First-principles data

compound & space group & system & functional & remark & result \\
\hline
ferberite (FeWO4) & P2/c & NSP calculation & PBE & doubtful: the average over energy may be far from the value at the Fermi level itself, and can even change the other way & electronic density of states near the Fermi level (within about 0.4 eV) 0.570 states/eV per atom \\
orthorhombic Ni2Ge & - & ε_biax = -2.25% in the (001) plane & PBEsol & - & electronic density of states near the Fermi level (within about 0.4 eV) 0.495 states/eV per atom; ΔE vs. the undeformed cell 9.819 meV/atom; avg. in-plane stress (+ = tension) -5.505 GPa \\